First-principles data

1. Bi₆GeTe₁₀(0001) (space group R3̄m), terminated by Te over Bi, Te, Bi, Te, Te, Bi, Te and Ge: r²SCAN+rVV10 surface energy per unit area 0.16 J m⁻²
2. EuC₂(101) (space group I4/mmm), terminated by half a plane of C over half a plane of C and Eu: r²SCAN surface energy per unit area 1.38 J m⁻²
3. SrCa₆Ag₂(001) (space group C2/m), terminated by half a plane of Sr over Ca: r²SCAN surface energy per unit area 0.49 J m⁻²
4. AlB2-type ScB₂(101̄0), terminated by half a plane of Sc over B: r²SCAN surface energy per unit area 3.26 J m⁻²
5. trirutile FeTa₂O₆(100), terminated by 2 O over O: r²SCAN+U surface energy per unit area 1.18 J m⁻²
6. Y₃ScO₆(110) (space group Cmc2₁), terminated by O over YO: r²SCAN surface energy per unit area 1.06 J m⁻²
7. fluorite-type BaCl₂(110), terminated by half a plane of BaCl₂ over BaCl₂: r²SCAN+rVV10 surface energy per unit area 0.37 J m⁻²
8. GdScS₃(001) (space group Pnma), terminated by 2 S over S: r²SCAN surface energy per unit area 0.86 J m⁻²
9. double perovskite Sr₂YSbO₆(010), terminated by O over O and SrO: r²SCAN surface energy per unit area 1.39 J m⁻²
10. Sr₅Zr₃F₂₂(001) (space group P2₁2₁2), terminated by Sr over Sr and 2 F: r²SCAN surface energy per unit area 0.51 J m⁻²
11. SrMg₄Au(001) (space group Pmma), terminated by Sr over 2 Mg: r²SCAN surface energy per unit area 0.67 J m⁻²
12. CaGa₂As₂(101̄4) (space group R3̄m), terminated by Ga over CaAs₂: r²SCAN surface energy per unit area 0.52 J m⁻²
13. Gd₂ZrO₅(100) (space group Cmcm), terminated by Gd₂ZrO₅ over Gd₂ZrO₅: r²SCAN surface energy per unit area 0.86 J m⁻²
14. fibrous red P(2̄21), terminated by P (out of 6 P) over 3 P (out of 7 P), 4 P, 4 P (out of 7 P), 5 P (out of 6 P) and 8 P: r²SCAN+rVV10 surface energy per unit area 0.16 J m⁻²
15. SrCaSiO₄(010) (space group P2₁/m), terminated by O over SrCaSiO₂: r²SCAN surface energy per unit area 0.75 J m⁻²
16. PdAl₂(110) (space group Fm3̄m), terminated by PdAl₂ over PdAl₂: r²SCAN surface energy per unit area 1.39 J m⁻²